Computed values

According to r2SCAN+rVV10//rev-vdW-DF2, the H₂O adsorbate on molybdenum (321) with ethylbenzene preadsorbed at an areal density of 1.2 nm⁻² (1.67 nm² cell, PhEt: ethylbenzene) (remark: the same calculation in rev-vdW-DF2 missed its lab check on clean surfaces) has an adsorption energy ΔE_ads (exothermic negative) of -0.93 eV.